Q: What does HSE06 + SOC give for holes in rock-salt YP in Fm-3m?
A: The peak relaxation-time-normalized power factor at 300 K is 2.9 ×10¹⁰ W/(m K² s), the peak relaxation-time-normalized power factor at 600 K is 11 ×10¹⁰ W/(m K² s) and the peak relaxation-time-normalized power factor at 900 K is 21 ×10¹⁰ W/(m K² s).